Relaxed structures from a DFT study of these cases:
- WOCl4 adsorbed on a full inhibitor layer of (dimethylamino)trimethylsilane (bound by SiMe3(NMe2) + H* → SiC3H9* + C2H7N; 2.7 per nm²) on amorphous Al2O3 with 7.2 OH per nm²
- the reaction O-H* + WOCl4 → O-WOCl3* + HCl at a full inhibitor layer of (dimethylamino)trimethylsilane (bound by SiMe3(NMe2) + H* → SiC3H9* + C2H7N; 2.7 per nm²) on amorphous Al2O3 with 7.2 OH per nm²
- the reaction O-[C3H9Si]* + WOCl4 → O-WCl4(O[C3H9Si])* at a full inhibitor layer of (dimethylamino)trimethylsilane (bound by SiMe3(NMe2) + H* → SiC3H9* + C2H7N; 2.7 per nm²) on amorphous Al2O3 with 7.2 OH per nm²
- WOCl4 adsorbed on a full inhibitor layer of (dimethylamino)trimethylsilane (bound by SiMe3(NMe2) + H* → SiC3H9* + C2H7N; 2.7 per nm²), less one molecule per cell, on amorphous Al2O3 with 7.2 OH per nm²
- the reaction O-H* + WOCl4 → O-WOCl3* + HCl at a full inhibitor layer of (dimethylamino)trimethylsilane (bound by SiMe3(NMe2) + H* → SiC3H9* + C2H7N; 2.7 per nm²), less one molecule per cell, on amorphous Al2O3 with 7.2 OH per nm²
- the reaction O-[C3H9Si]* + WOCl4 → O-WOCl3* + [C3H9Si]Cl at a full inhibitor layer of (dimethylamino)trimethylsilane (bound by SiMe3(NMe2) + H* → SiC3H9* + C2H7N; 2.7 per nm²), less one molecule per cell, on amorphous Al2O3 with 7.2 OH per nm²

They can include metastable forms and reference structures, such as a clean host or a free molecule. Learned potentials proposed many of the starting structures, and made any amorphous part.

A slab (Al36C6Cl4H30O62Si2W), relaxed in r2SCAN+rVV10 with the first 52 atoms held:
141
Lattice="10.3634 0 0 -0.0736 10.699 0 0 0 30" pbc="T T F"
H 0.559 4.656 6
H 9.607 0.713 6.199
H 5.632 10.403 6.731
O 0.467 5.129 6.829
O 9.748 10.666 6.761
H 9.216 6.821 7.071
O 5.081 10.394 7.52
H 5.85 3.325 7.611
H 1.074 0.032 7.696
O 8.667 6.339 7.703
O 9.895 2.857 7.856
O 7.309 9.059 7.923
O 7.394 1.112 8.008
O 5.21 2.731 8.013
O 2.407 3.369 8.13
Al 9.449 4.684 8.081
Al 1.776 5.05 8.104
O 2.843 6.349 8.106
Al 8.641 10.293 8.097
O 1.708 0.529 8.281
Al 1.059 2.227 8.485
Al 5.694 1.061 8.626
O 7.882 4.029 8.639
O 9.609 8.793 8.656
Al 8.473 2.212 8.85
Al 5.698 9.097 8.78
Al 8.071 7.672 8.858
O 3.776 9.044 9.201
Al 3.864 3.176 9.336
O 0.419 4.942 9.326
O 9.387 0.712 9.424
Al 3.141 7.388 9.432
O 4.031 1.361 9.509
O 6.329 7.542 9.528
Al 2.936 10.63 9.5
O 5.972 10.427 9.972
Al 6.879 4.149 10.114
O 0.801 2.328 10.245
O 5.134 4.168 10.174
Al 10.305 8.272 10.16
O 1.593 7.613 10.329
O 9.011 7.104 10.36
O 7.605 2.534 10.503
O 2.728 4.054 10.619
Al 0.226 0.58 10.739
O 4.096 6.629 10.674
Al 0.954 4.024 10.781
O 1.936 10.629 10.955
O 7.274 5.504 11.122
Al 5.875 6.843 11.183
O 9.971 9.604 11.252
Al 4.009 4.947 11.604
Al 5.893 10.119 11.634
Al 8.892 5.929 11.706
O 10.069 4.557 11.963
Al 8.009 1.816 12.091
Al 1.988 7.284 12.078
O 9.725 1.304 12.21
O 6.376 8.448 12.183
O 4.387 10.546 12.459
O 6.878 0.557 12.572
O 2.468 5.658 12.561
O 5.235 5.971 12.619
O 0.278 7.447 12.69
Al 2.558 10.401 12.711
O 4.493 3.597 12.796
Al 10.09 9.151 12.906
O 2.755 8.523 13.065
O 2.269 1.469 13.245
O 7.615 3.102 13.208
O 8.626 5.932 13.517
O 0.894 10.232 13.538
Al 0.381 1.212 13.718
Al 3.49 2.545 13.777
Al 6.003 3.347 13.8
Al 9.704 4.366 13.836
Al 7.061 8.522 13.863
Al 5.317 0.249 14.009
O 8.813 8.64 13.982
Al 2.255 5.423 14.295
Al 5.135 6.155 14.322
O 0.157 2.867 14.371
O 5.048 1.921 14.487
Al 9.963 7.065 14.472
O 0.555 5.532 14.563
O 2.582 3.739 14.745
O 6.496 7.154 14.787
O 6.551 9.992 14.76
O 3.714 10.13 14.8
H 1.658 3.358 14.862
O 6.037 4.728 14.926
O 3.496 6.567 14.874
Al 2.852 8.371 14.939
O 9.405 0.78 14.964
Al 7.642 5.644 15.1
O 0.995 8.062 15.218
O 8.646 4.174 15.384
Al 9.174 2.49 15.676
H 3.514 10.46 15.692
Al 7.97 10.63 15.698
O 8.85 6.776 15.94
H 0.82 8.434 16.093
O 7.616 1.618 16.28
H 8.529 7.612 16.332
O 2.305 1.431 16.396
O 3.164 8.642 16.651
H 6.937 1.913 16.89
O 8.11 9.427 16.938
O 10.223 2.484 17.15
H 5.566 7.519 17.277
H 2.969 7.96 17.294
H 5.256 10.586 17.273
W 1.446 1.922 17.779
H 7.697 3.754 17.865
Cl 2.221 4.12 17.91
H 7.014 6.709 17.919
H 10.07 5.429 18.034
C 6.294 7.513 18.091
Si 7.103 9.196 18.233
C 5.741 10.48 18.247
Cl 0.47 10.562 18.334
H 6.165 0.76 18.585
C 7.388 3.841 18.908
H 9.155 6.663 18.897
H 4.951 10.178 18.939
H 6.541 4.531 18.953
C 9.775 5.773 19.026
H 5.756 7.278 19.015
H 7.048 2.869 19.27
Cl 2.882 1.555 19.588
H 0.309 6.058 19.578
C 8.033 9.322 19.843
Si 8.808 4.479 19.931
H 8.892 8.651 19.896
H 8.405 10.335 20.004
Cl 10.09 2.849 20.318
H 7.363 9.076 20.672
H 7.577 5.932 21.469
C 8.233 5.066 21.595
H 7.674 4.292 22.124
H 9.073 5.368 22.222

A slab (Al36C3Cl3H21O62SiW), relaxed in r2SCAN+rVV10 with the first 52 atoms held:
127
Lattice="10.3634 0 0 -0.0736 10.699 0 0 0 30" pbc="T T F"
H 0.559 4.656 6
H 9.607 0.713 6.199
H 5.632 10.403 6.731
O 0.467 5.129 6.829
O 9.748 10.666 6.761
H 9.216 6.821 7.071
O 5.081 10.394 7.52
H 5.85 3.325 7.611
H 1.074 0.032 7.696
O 8.667 6.339 7.703
O 9.895 2.857 7.856
O 7.309 9.059 7.923
O 7.394 1.112 8.008
O 5.21 2.731 8.013
O 2.407 3.369 8.13
Al 9.449 4.684 8.081
Al 1.776 5.05 8.104
O 2.843 6.349 8.106
Al 8.641 10.293 8.097
O 1.708 0.529 8.281
Al 1.059 2.227 8.485
Al 5.694 1.061 8.626
O 7.882 4.029 8.639
O 9.609 8.793 8.656
Al 8.473 2.212 8.85
Al 5.698 9.097 8.78
Al 8.071 7.672 8.858
O 3.776 9.044 9.201
Al 3.864 3.176 9.336
O 0.419 4.942 9.326
O 9.387 0.712 9.424
Al 3.141 7.388 9.432
O 4.031 1.361 9.509
O 6.329 7.542 9.528
Al 2.936 10.63 9.5
O 5.972 10.427 9.972
Al 6.879 4.149 10.114
O 0.801 2.328 10.245
O 5.134 4.168 10.174
Al 10.305 8.272 10.16
O 1.593 7.613 10.329
O 9.011 7.104 10.36
O 7.605 2.534 10.503
O 2.728 4.054 10.619
Al 0.226 0.58 10.739
O 4.096 6.629 10.674
Al 0.954 4.024 10.781
O 1.936 10.629 10.955
O 7.274 5.504 11.122
Al 5.875 6.843 11.183
O 9.971 9.604 11.252
Al 4.009 4.947 11.604
Al 5.891 10.117 11.633
Al 8.892 5.928 11.708
O 10.07 4.554 11.965
Al 8.008 1.815 12.091
Al 1.988 7.286 12.078
O 9.725 1.307 12.208
O 6.374 8.447 12.183
O 4.385 10.55 12.453
O 6.877 0.555 12.573
O 2.469 5.66 12.558
O 5.236 5.97 12.619
O 0.279 7.448 12.691
Al 2.556 10.405 12.712
O 4.491 3.597 12.795
Al 10.09 9.151 12.907
O 2.755 8.527 13.062
O 2.264 1.475 13.245
O 7.615 3.1 13.209
O 8.627 5.93 13.521
O 0.891 10.236 13.541
Al 0.374 1.215 13.718
Al 3.489 2.546 13.779
Al 6.002 3.349 13.798
Al 9.706 4.365 13.843
Al 7.06 8.519 13.861
Al 5.317 0.251 14.003
O 8.812 8.641 13.981
Al 2.256 5.428 14.291
Al 5.137 6.154 14.322
O 0.153 2.864 14.39
O 5.049 1.922 14.486
Al 9.966 7.065 14.476
O 0.558 5.532 14.56
O 2.587 3.747 14.746
O 6.5 7.151 14.786
O 6.541 9.985 14.758
O 3.709 10.14 14.789
H 1.666 3.366 14.873
O 6.037 4.726 14.927
O 3.499 6.569 14.87
Al 2.859 8.373 14.934
O 9.384 0.78 14.954
Al 7.644 5.645 15.108
O 1.004 8.063 15.218
O 8.641 4.17 15.386
Al 9.143 2.483 15.669
H 3.525 10.455 15.689
Al 7.958 10.621 15.694
O 8.859 6.774 15.944
H 0.824 8.444 16.089
O 7.586 1.611 16.268
H 8.537 7.609 16.335
O 2.378 1.505 16.392
O 3.198 8.649 16.639
H 6.879 1.909 16.843
O 8.121 9.42 16.927
O 10.161 2.392 17.18
H 5.664 7.47 17.237
H 3.018 7.97 17.29
H 5.291 10.564 17.481
W 1.42 1.903 17.742
Cl 2.025 4.151 17.907
H 7.058 6.656 18.003
C 6.339 7.476 18.095
Cl 0.602 10.446 18.162
Si 7.184 9.135 18.263
C 5.864 10.459 18.408
H 6.355 0.729 18.693
H 5.741 7.277 18.989
H 5.139 10.188 19.18
H 9.05 8.404 19.718
Cl 2.503 1.699 19.783
C 8.23 9.121 19.802
H 8.669 10.098 20.012
H 7.624 8.831 20.664
